DFT results

DFT-PBEsol run on Zn₅MgSTe₄Se (space group Pm, No. 6) finished: directional harmonic mean hole mass ⟨1/mh*⟩⁻¹ = 0.219 m₀, energy relative to the composition-weighted average of MgZn₅SSe₅ and MgZn₅STe₅ in their Pm forms = 15.78 meV atom⁻¹
LAK run on TaRb₃S₂Se₂ (space group Fmm2, No. 42) finished: directional harmonic mean hole mass ⟨1/mh*⟩⁻¹ = 1.437 m₀
DFT-r2SCAN run on Al₅InAs₆ (space group C2, No. 5) finished: directional harmonic mean hole mass ⟨1/mh*⟩⁻¹ = 0.249 m₀
EV93 run on ScGeBiTe₄ (space group R3m, No. 160) finished: directional harmonic mean hole mass ⟨1/mh*⟩⁻¹ = 0.220 m₀
DFT-r2SCAN run on Rb2NaMnH6 (space group P-3m1) (remark: doubtful) finished: directional harmonic mean hole mass ⟨1/mh*⟩⁻¹ = 7.512 m₀
DFT-r2SCAN run on Ga₃AlBaO₇ (space group P6₃, No. 173) (remark: doubtful) finished: directional harmonic mean hole mass ⟨1/mh*⟩⁻¹ = 2.158 m₀
DFT (LDA) run on Ge₂ZrF₈ (space group C2/m, No. 12) (remark: doubtful) finished: directional harmonic mean hole mass ⟨1/mh*⟩⁻¹ = 1.605 m₀
LAK run on ScInN2 (space group Pmc21) finished: directional harmonic mean hole mass ⟨1/mh*⟩⁻¹ = 1.645 m₀
EV93 run on PbLi₂Rb₂O₄ (space group C2/m, No. 12) finished: directional harmonic mean hole mass ⟨1/mh*⟩⁻¹ = 2.345 m₀
DFT-r2SCAN run on Mg4SnGeO8 (space group F-43m) finished: directional harmonic mean hole mass ⟨1/mh*⟩⁻¹ = 0.907 m₀, shear modulus (VRH average) = 86.17 GPa, modulus of elasticity (Hill average) = 220.5 GPa, energy relative to the composition-weighted average of Mg₂GeO₄ and Mg₂SnO₄ in their Fd3̄m forms = 12.66 meV atom⁻¹, polycrystalline Poisson's ratio ν (Hill average) = 0.280, longitudinal wave speed cL in a polycrystal = 7.790 km s⁻¹
TASK run on AlHg₂CuS₄ (space group I4̄, No. 82) finished: directional harmonic mean hole mass ⟨1/mh*⟩⁻¹ = 0.553 m₀
DFT-r2SCAN run on AlAgMg₂S₄ (space group I4̄2m, No. 121) finished: directional harmonic mean hole mass ⟨1/mh*⟩⁻¹ = 1.766 m₀